First-principles data

tetragonal CS2Sn2 [I4/mmm, tetragonal] by r²SCAN+D3(BJ) => density 5.792 g/cm³, mean distance to the nearest neighbour 2.392 Å, lattice constant a 4.775 Å, lattice constant c 7.885 Å, mean distance from the Sn site to its 2 nearest neighbours 2.388 Å
NbO2 [I41/a] by PBEsol => density 6.011 g/cm³, mean distance to the nearest neighbour 1.949 Å, lattice constant a 9.602 Å, lattice constant c 5.988 Å, shortest distance from Nb to another atom 1.927 Å [lab value: NbO2 (tetragonal, I41/a): density = 5.9 g/cm³ (theoretical density)]
hexagonal BrPRb4 [P-6m2, hexagonal] by PBEsol => density 3.441 g/cm³, mean distance to the nearest neighbour 3.367 Å, lattice constant a 5.773 Å, lattice constant c 7.570 Å, mean distance from the Br site to its 3 nearest neighbours 3.333 Å
cubic silver tantalate by PBE => density 8.822 g/cm³, mean distance to the nearest neighbour 2.159 Å, lattice constant a 3.987 Å, mean distance from the Ag site to its 12 nearest neighbours 2.819 Å [lab value: AgTaO3 (perovskite type): density = 9.244 g/cm³ (X-ray cell volume)]
β-tin nitride [P63/m, hexagonal] by PBE => density 5.696 g/cm³, mean distance to the nearest neighbour 2.052 Å, lattice constant a 8.940 Å, lattice constant c 3.472 Å, mean distance from the Sn site to its 4 nearest neighbours 2.060 Å [lab value: Sn3N4 (γ, spinel, Fd-3m): density = 7.42 g/cm³]
Sn4ZrGe3 [P3m1] by PBE => density 5.197 g/cm³, mean distance to the nearest neighbour 2.689 Å, lattice constant a 4.396 Å, lattice constant c 14.97 Å, mean distance from the Zr site to its 4 nearest neighbours 2.814 Å
tetragonal BGaP2 [P-4m2, tetragonal] by PBEsol => density 3.825 g/cm³, mean distance to the nearest neighbour 2.103 Å, lattice constant a 3.472 Å, lattice constant c 5.132 Å, mean distance from the Ga site to its 4 nearest neighbours 2.290 Å
tetragonal MnNd2O4 [I4/mmm, tetragonal] by PBE => density 7.002 g/cm³, mean distance to the nearest neighbour 2.164 Å, lattice constant a 3.918 Å, lattice constant c 12.59 Å, mean distance from the Mn site to its 4 nearest neighbours 1.959 Å
orthorhombic SSeSn2 [Amm2, orthorhombic] by rev-vdW-DF2 => density 5.677 g/cm³, mean distance to the nearest neighbour 2.670 Å, lattice constant a 4.194 Å, lattice constant b 4.186 Å, lattice constant c 11.61 Å, mean distance from the Sn site to its 5 nearest neighbours 2.911 Å
orthorhombic Hf3Se8Zr [Amm2, orthorhombic] by PBEsol => density 7.575 g/cm³, mean distance to the nearest neighbour 2.650 Å, lattice constant a 4.569 Å, lattice constant b 9.110 Å, lattice constant c 13.26 Å, mean distance from the Se site to its first shell of neighbours 2.845 Å
cubic As4Cu3Mg3 [P-43m, cubic], +1% biaxial strain in the (001) plane by PBE => density 4.537 g/cm³, mean distance to the nearest neighbour 2.532 Å, shortest distance from Mg to its first shell of neighbours 2.692 Å, longest distance from Mg to its first shell of neighbours 2.975 Å, strain normal to the (001) plane -1.200 %
AlB2-type hafnium diboride by PBE => density 11.09 g/cm³, mean distance to the nearest neighbour 2.052 Å, lattice constant a 3.147 Å, lattice constant c 3.494 Å, mean distance from the Hf site to its 12 nearest neighbours 2.521 Å [lab value: density = 11.2 g/cm³ (AlB2 type, X-ray density), a = 3.141 Å (hexagonal)]
rock-salt SnSe [Fm-3m] by rev-vdW-DF2 => density 6.029 g/cm³, mean distance to the nearest neighbour 3.008 Å, lattice constant a 6.016 Å, mean distance from the Se site to its 4 nearest neighbours 3.008 Å [lab value: a = 5.99 Å (NaCl type, 298 K); SnSe (orthorhombic, Pnma): density = 6.18 g/cm³]
tetragonal FeNi3 [I4/mmm, tetragonal] by PBEsol => density 9.099 g/cm³, mean distance to the nearest neighbour 2.463 Å, lattice constant a 3.483 Å, lattice constant c 6.976 Å, shortest distance from Ni to another atom 2.463 Å
NaLaVO4 [I4mm] by PBE => density 5.197 g/cm³, mean distance to the nearest neighbour 2.047 Å, lattice constant a 3.798 Å, lattice constant c 12.26 Å
tetragonal HfO6Pb2Ti [P4/mmm, tetragonal] by r2SCAN => density 9.309 g/cm³, mean distance to the nearest neighbour 2.145 Å, lattice constant a 4.049 Å, lattice constant c 8.017 Å, mean distance from the Hf site to its 6 nearest neighbours 2.045 Å
orthorhombic Mo2Si4TiZr [Pmm2, orthorhombic] by LDA => density 6.072 g/cm³, mean distance to the nearest neighbour 2.561 Å, lattice constant a 2.974 Å, lattice constant b 7.926 Å, lattice constant c 5.143 Å, mean distance from the Mo site to its 6 nearest neighbours 2.538 Å
trigonal tin(II) bromide [P-3m1, trigonal] by rev-vdW-DF2 => density 4.533 g/cm³, mean distance to the nearest neighbour 3.013 Å, lattice constant a 4.323 Å, lattice constant c 6.304 Å, mean distance from the Sn site to its 4 nearest neighbours 3.013 Å [lab value: SnBr2 (Pnma): density = 4.92 g/cm³]
hexagonal NbSe4W [P-6m2, hexagonal] by rev-vdW-DF2 => density 7.718 g/cm³, mean distance to the nearest neighbour 2.576 Å, lattice constant a 3.374 Å, lattice constant c 12.93 Å, mean distance from the Nb site to its 6 nearest neighbours 2.593 Å
hcp Li [P63/mmc] by PBEsol => density 0.575 g/cm³, mean distance to the nearest neighbour 3.047 Å, lattice constant a 3.052 Å, lattice constant c 4.972 Å, shortest distance from Li to another atom 3.047 Å [lab value: density = 0.544 g/cm³ (hcp, 78 K, X-ray diffraction), a = 3.111 Å (alpha, hcp (Mg type), below 72 K)]
trigonal NbReS3Se [P3m1, trigonal] by PBE+D3(BJ) => density 6.805 g/cm³, mean distance to the nearest neighbour 2.445 Å, lattice constant a 3.292 Å, lattice constant c 11.81 Å, mean distance from the Re site to its 6 nearest neighbours 2.397 Å
tetragonal MoN3W2 [I4/mmm, tetragonal] by r2SCAN => density 13.61 g/cm³, mean distance to the nearest neighbour 2.122 Å, lattice constant a 2.897 Å, lattice constant c 14.70 Å, mean distance from the Mo site to its 6 nearest neighbours 2.331 Å
cubic HfN4Zr3 [Pm-3m, cubic] by PBEsol => density 9.021 g/cm³, mean distance to the nearest neighbour 2.270 Å, lattice constant a 4.540 Å, mean distance from the Zr site to its 6 nearest neighbours 2.270 Å
trigonal Ga2PSb [P3m1, trigonal] by PBEsol => density 5.018 g/cm³, mean distance to the nearest neighbour 2.435 Å, lattice constant a 4.069 Å, lattice constant c 6.741 Å, mean distance from the P site to its 4 nearest neighbours 2.429 Å